DFT results

interstitial O in amorphous In-Ga-Zn oxide (In:Ga:Zn = 3:1:1), charge -2, as an oxide ion, with O bonded to Ga at 1.83 Å, In at 2.11 Å, In at 2.22 Å, Zn at 2.41 Å | r²SCAN (remark: a learned potential made the glass) | harmonic frequency of the defect's highest localized mode with the host clamped 696 cm-1 | Bader partial charge on that oxygen -1.30 e
fluorine substituting for oxygen in amorphous gallium zinc oxide with Ga:Zn = 1:5, charge -1, as a fluoride ion, with two electrons trapped near it, with F bonded to Zn at 2.06 Å, Zn at 2.15 Å, Zn at 2.33 Å | r²SCAN (remark: a learned potential made the glass; the ion has left its site, so it's more like an interstitial near a neutral vacancy) | harmonic frequency of the defect's highest localized mode with the host clamped 300 cm-1 | Bader partial charge on that fluorine -0.81 e
nitrogen substituting for oxygen in amorphous indium gallium zinc oxide (In:Ga:Zn = 2:2:1), charge q = -1, nitride species, bond distances in Å: N-Ga 1.98, N-In 2.07, N-In 2.07, N-In 2.14 | r²SCAN (remark: a learned potential made the glass) | harmonic frequency of the defect's highest localized mode with the host clamped 730 cm-1 | Bader partial charge on that nitrogen -1.54 e
F on O's site in amorphous InGaZnO4, charge -1, as a fluoride ion, with two electrons trapped near it, with F bonded to Ga at 2.14 Å, In at 2.17 Å, In at 2.46 Å, In at 2.52 Å | r²SCAN (remark: a learned potential made the glass) | harmonic frequency of the defect's highest localized mode with the host clamped 387 cm-1 | Bader partial charge on that fluorine -0.81 e
Cl_i in a-In-Ga-Zn-O (In:Ga:Zn = 1:3:2), charge -1, as a chloride ion, with Cl bonded to Ga at 2.52 Å, Ga at 2.59 Å, Zn at 2.67 Å | r²SCAN (remark: a learned potential made the glass) | harmonic frequency of the defect's highest localized mode with the host clamped 233 cm-1 | Bader partial charge on that chlorine -0.70 e
O at an interstitial site in amorphous Ga-Zn oxide (Ga:Zn = 1:2 at. ratio), charge -2, as an oxide ion, with O bonded to Ga at 1.87 Å, Zn at 1.90 Å, Ga at 1.94 Å | r²SCAN (remark: a learned potential made the glass) | harmonic frequency of the defect's highest localized mode with the host clamped 633 cm-1 | Bader partial charge on that oxygen -1.32 e
O at an interstitial site in amorphous In-Ga oxide (In:Ga = 1:2 at. ratio), charge -2, as an oxide ion, with O bonded to Ga at 1.90 Å, Ga at 2.01 Å, In at 2.15 Å, In at 2.31 Å | r²SCAN (remark: a learned potential made the glass) | harmonic frequency of the defect's highest localized mode with the host clamped 618 cm-1 | Bader partial charge on that oxygen -1.33 e
N on O's site in amorphous In-Zn oxide (In:Zn = 1:5), charge -1, as a nitride ion, with N bonded to Zn at 1.99 Å, Zn at 2.13 Å, In at 2.15 Å, In at 2.27 Å, In at 2.59 Å | r²SCAN (remark: a learned potential made the glass) | harmonic frequency of the defect's highest localized mode with the host clamped 583 cm-1 | Bader partial charge on that nitrogen -1.51 e
interstitial Cl in amorphous In-Ga oxide (In:Ga = 1:1), charge -1, as a chloride ion, with Cl bonded to Ga at 2.24 Å, In at 2.49 Å | r²SCAN (remark: a learned potential made the glass) | harmonic frequency of the defect's highest localized mode with the host clamped 335 cm-1 | Bader partial charge on that chlorine -0.61 e
F at an interstitial site in amorphous In-Ga oxide (In:Ga = 2:1 at. ratio), -1 charge state, F as fluoride coordinated to one Ga (1.98 Å) and two In (2.21, 2.35 Å) | r²SCAN (remark: a learned potential made the glass) | harmonic frequency of the defect's highest localized mode with the host clamped 424 cm-1 | Bader partial charge on that fluorine -0.80 e
Cl_i in a-In-Ga-Zn-O (In:Ga:Zn = 1:4:1), charge -1, as a chloride ion, with Cl bonded to Zn at 2.46 Å, In at 2.79 Å, In at 2.89 Å | r²SCAN (remark: a learned potential made the glass) | harmonic frequency of the defect's highest localized mode with the host clamped 248 cm-1 | Bader partial charge on that chlorine -0.70 e
O at an interstitial site in amorphous In-Zn oxide (In:Zn = 2:1 at. ratio), charge -2, as an oxide ion, with O bonded to Zn at 1.97 Å, In at 2.12 Å, In at 2.16 Å, Zn at 2.26 Å | r²SCAN (remark: a learned potential made the glass) | harmonic frequency of the defect's highest localized mode with the host clamped 516 cm-1 | Bader partial charge on that oxygen -1.27 e
interstitial H2O (molecular or as 2 OH) in a-In-Ga-Zn-O with In:Ga:Zn = 10:1:1, charge 0, as two hydroxyls, with O bonded to In at 2.24 Å, In at 2.24 Å, In at 2.25 Å, and O bonded to Zn at 1.95 Å, In at 2.15 Å | r²SCAN (remark: a learned potential made the glass) | harmonic frequency of the defect's highest localized mode with the host clamped 3486 cm-1 | average Bader charge of those O atoms -1.27 e
chlorine substituting for oxygen in amorphous indium gallium oxide with In:Ga = 3:1, charge -1, as a chloride ion, with two electrons trapped near it, with Cl bonded to In at 2.61 Å, In at 2.77 Å, In at 2.80 Å | r²SCAN (remark: a learned potential made the glass; in a larger cell the conduction band may take its electrons) | harmonic frequency of the defect's highest localized mode with the host clamped 274 cm-1 | Bader partial charge on that chlorine -0.71 e
interstitial F in amorphous In-Ga-Zn oxide (In:Ga:Zn = 2:1:2), charge -1, as a fluoride ion, with F bonded to Zn at 2.18 Å, In at 2.30 Å, In at 2.45 Å | r²SCAN (remark: a learned potential made the glass) | harmonic frequency of the defect's highest localized mode with the host clamped 288 cm-1 | Bader partial charge on that fluorine -0.82 e
Cl on O's site in amorphous In-Ga-Zn oxide (In:Ga:Zn = 1:1:4), charge +1, as a chloride ion, with Cl bonded to Zn at 2.36 Å, Zn at 2.44 Å, Zn at 2.62 Å, Zn at 2.62 Å | r²SCAN (remark: a learned potential made the glass) | harmonic frequency of the defect's highest localized mode with the host clamped 242 cm-1 | Bader partial charge on that chlorine -0.67 e
fluorine substituting for oxygen in amorphous gallium zinc oxide with Ga:Zn = 5:1, total charge +1, fluoride configuration, F bonded 1.89 Å from one Ga and 1.97 Å from another | r²SCAN (remark: a learned potential made the glass) | harmonic frequency of the defect's highest localized mode with the host clamped 496 cm-1 | Bader partial charge on that fluorine -0.79 e
chlorine substituting for oxygen in amorphous indium gallium zinc oxide (In:Ga:Zn = 4:1:1), charge -1, as a chloride ion, with two electrons trapped near it, with Cl bonded to In at 2.59 Å, Zn at 2.59 Å, In at 2.67 Å, In at 2.84 Å | r²SCAN (remark: a learned potential made the glass; in a larger cell the conduction band may take its electrons) | harmonic frequency of the defect's highest localized mode with the host clamped 230 cm-1 | Bader partial charge on that chlorine -0.66 e
F on O's site in amorphous In-Zn oxide (In:Zn = 1:1), charge +1, as a fluoride ion, with F bonded to In at 2.10 Å, Zn at 2.23 Å, In at 2.29 Å | r²SCAN (remark: a learned potential made the glass) | harmonic frequency of the defect's highest localized mode with the host clamped 411 cm-1 | Bader partial charge on that fluorine -0.79 e
a-In₂O₃:Cl_i, charge -1, as a chloride ion, with Cl bonded to In at 2.56 Å, In at 2.97 Å | r²SCAN (remark: a learned potential made the glass) | harmonic frequency of the defect's highest localized mode with the host clamped 246 cm-1 | Bader partial charge on that chlorine -0.68 e
fluorine substituting for oxygen in amorphous indium gallium oxide with In:Ga = 1:5, charge +1, as a fluoride ion, with F bonded to Ga at 1.90 Å, Ga at 1.98 Å, In at 2.57 Å | r²SCAN (remark: a learned potential made the glass) | harmonic frequency of the defect's highest localized mode with the host clamped 472 cm-1 | Bader partial charge on that fluorine -0.79 e
fluorine substituting for oxygen in amorphous indium zinc oxide with In:Zn = 5:1, charge -1, as a fluoride ion, with two electrons trapped near it, with F bonded to Zn at 2.13 Å, In at 2.42 Å, In at 2.43 Å, In at 2.59 Å | r²SCAN (remark: a learned potential made the glass; in a larger cell the conduction band may take its electrons) | harmonic frequency of the defect's highest localized mode with the host clamped 272 cm-1 | Bader partial charge on that fluorine -0.82 e
nitrogen substituting for oxygen in amorphous indium zinc oxide with In:Zn = 1:2, charge -1, as a nitride ion, with N bonded to Zn at 1.87 Å, Zn at 1.93 Å, Zn at 1.95 Å, In at 2.08 Å | r²SCAN (remark: a learned potential made the glass) | harmonic frequency of the defect's highest localized mode with the host clamped 654 cm-1 | Bader partial charge on that nitrogen -1.51 e
amorphous Ga₂O₃ with one O atom replaced by F, total charge +1, fluoride configuration, F bonded 1.94 Å from one Ga and 2.10 Å from another | r²SCAN (remark: a learned potential made the glass) | harmonic frequency of the defect's highest localized mode with the host clamped 387 cm-1 | Bader partial charge on that fluorine -0.80 e
nitrogen substituting for oxygen in amorphous indium gallium zinc oxide (In:Ga:Zn = 2:1:1), charge -1, as a nitride ion, with N bonded to Ga at 1.83 Å, Ga at 1.86 Å, Zn at 1.99 Å, In at 2.08 Å | r²SCAN (remark: a learned potential made the glass) | harmonic frequency of the defect's highest localized mode with the host clamped 805 cm-1 | Bader partial charge on that nitrogen -1.60 e
F_i in a-In-Ga-Zn-O (In:Ga:Zn = 5:1:6), total charge -1, fluoride configuration, F forming a 1.98 Å bond to Ga and a 2.30 Å bond to Zn | r²SCAN (remark: a learned potential made the glass) | harmonic frequency of the defect's highest localized mode with the host clamped 326 cm-1 | Bader partial charge on that fluorine -0.81 e
chlorine substituting for oxygen in amorphous indium zinc oxide with In:Zn = 1:3, charge +1, as a chloride ion, with Cl bonded to Zn at 2.30 Å, Zn at 2.33 Å, Zn at 2.41 Å, In at 2.61 Å | r²SCAN (remark: a learned potential made the glass) | harmonic frequency of the defect's highest localized mode with the host clamped 282 cm-1 | Bader partial charge on that chlorine -0.63 e
fluorine substituting for oxygen in amorphous indium gallium zinc oxide (In:Ga:Zn = 2:3:1), charge -1, as a fluoride ion, with two electrons trapped near it, with F bonded to In at 2.20 Å, In at 2.25 Å | r²SCAN (remark: a learned potential made the glass; in a larger cell the conduction band may take its electrons) | harmonic frequency of the defect's highest localized mode with the host clamped 312 cm-1 | Bader partial charge on that fluorine -0.80 e
F on O's site in amorphous In-Ga-Zn oxide (In:Ga:Zn = 3:1:2), charge +1, as a fluoride ion, with F bonded to In at 2.22 Å, In at 2.22 Å, In at 2.40 Å | r²SCAN (remark: a learned potential made the glass) | harmonic frequency of the defect's highest localized mode with the host clamped 329 cm-1 | Bader partial charge on that fluorine -0.79 e